Simulation summary

NbI4 [Cmc21] was studied in r2SCAN+rVV10, where its net spin moment equals 0.0 μB/atom.

Within r2SCAN+rVV10, hexagonal TaSCl [P63mc, #186] is found to have a net spin moment of 0.0 μB/atom.

Within r2SCAN+rVV10, cubic NaMgAs (sodium magnesium arsenide) [F-43m, #216] is found to have a net spin moment of 0.0 μB/atom.

Within r2SCAN meta-GGA, orthorhombic HfTaB4 (hafnium tantalum boride) [Immm, #71] is found to have a net spin moment of 0.0 μB/atom.

trigonal CaMgCu2P2 (calcium magnesium copper phosphide) [P-3m1, #164] was studied in r2SCAN meta-GGA, where its net spin moment equals 0.0 μB/atom.

Within r2SCAN meta-GGA, tetragonal CeCd2F8 (cerium cadmium fluoride) [I-42m, #121] is found to have a net spin moment of 0.0 μB/atom.

Within rev-vdW-DF2, GeICl [P3m1] is found to have a net spin moment of 0.0 μB/atom.

Within r2SCAN meta-GGA, monoclinic WNiLaNaO6 [P21, #4] is found to have a net spin moment of 0.0 μB/atom.

Within GGA-PBE, cubic TbCoH3 (terbium cobalt hydride) [Pm-3m, #221] (remark: 4f moments left out) is found to have a net spin moment of 0.0 μB/atom.

Within r2SCAN meta-GGA, tetragonal Pb3La2Nd4O6 (lead lanthanum neodymium oxide) [I4/mmm, #139] (remark: 4f moments left out) is found to have a net spin moment of 0.0 μB/atom.

Within r2SCAN meta-GGA, rhombohedral Ag3Co4O8 (silver cobalt oxide) [R-3m, #166] is found to have a net spin moment of 0.0 μB/atom.

Within r2SCAN meta-GGA, tetragonal AgMgO2 (silver magnesium oxide) [I4/mcm, #140] is found to have a net spin moment of 0.0 μB/atom.

triclinic CaU4O13 (calcium uranium oxide) [P-1, #2] was studied in r2SCAN meta-GGA, where its net spin moment equals 0.0 μB/atom.

Within r2SCAN meta-GGA, LiHfSe2 [P63/mmc] is found to have a net spin moment of 0.2 μB/atom.

Within GGA-PBEsol, orthorhombic K2CoH7 (potassium cobalt hydride) [Imm2, #44] is found to have a net spin moment of 0.0 μB/atom.

orthorhombic TlBiSn2S6 (thallium bismuth tin sulfide) [Pmn21, #31] was studied in r2SCAN+rVV10, where its net spin moment equals 0.0 μB/atom.